- 34 nm Si with [P] = 4×10²⁰ cm⁻³ on a background of [B] = 5×10¹⁸ cm⁻³ (anneal: 1250 °C, 0.007 s, interstitial multiplier 3): VASP (LDA) R_sh 126 Ω/sq, surface concentration of electrically active dopant 35.4 10¹⁹ cm⁻³
- 35 nm of silicon doped with phosphorus to 1×10²¹ cm⁻³ over a background indium concentration of 1×10¹⁸ cm⁻³ following a 0.001 s anneal at 1250 °C: our DFT code (PBEsol) R_sh 131 Ω/sq, surface concentration of electrically active dopant 42.6 10¹⁹ cm⁻³